DFT results

| crystal | symmetry | system | method | result |
|---|---|---|---|---|
| johachidolite AlCaB<sub>3</sub>O<sub>7</sub>(0 1 0) surface | - | CaO termination above BO, from the bulk band edges | hybrid DFT (HSE06) | electron affinity -0.7 eV |
| Ti<sub>4</sub>GeSi<sub>7</sub>(1 1 0) surface | P-1 | Ge (out of TiGe) termination above Ti (out of TiGe) and Si | DFT (r2SCAN) | surface energy 1.7 J/m² |
| CaF2-type Ga<sub>2</sub>Pt(1 1 1) surface | - | Ga termination above Pt | DFT (r2SCAN) | work function 4.3 eV |
| SrGa2B2O7 | Cmcm | (110) surface, ending in O over GaO2 | DFT (r2SCAN) | outer atoms move out from slab middle (O) -0.12 Å |